DFT-r2SCAN run on CuYP₂Se₆ monolayer, CuInP₂S₆ structure type, undisplaced configuration, polar-phase lattice constants (remark: not checked against measurements) finished: total-energy difference E_tot − E_tot(polar) = 105.47 meV per 10-atom cell
r²SCAN+rVV10 run on AgLaP₂Se₆ monolayer, CuInP₂S₆ structure type, lowest-lying structure retained from a 1×2-cell search, lattice of the polar form, space group P1 (remark: not checked against measurements; only roughly relaxed, and may have returned to the polar or another known form) finished: total-energy difference E_tot − E_tot(polar) = -71 meV per 10-atom cell, magnitude of the electrostatic potential step across it = 0.14 V, distance between the top and bottom atomic planes = 4.17 angstrom
r²SCAN+rVV10 run on CuInP₂Se₆ monolayer, CuInP₂S₆ structure type, at +2% biaxial strain, in a form with the mobile ion in the middle plane, moved towards the phosphorus, on the polar form's lattice (remark: not checked against measurements) finished: total-energy difference E_tot − E_tot(polar) = 151.14 meV per 10-atom cell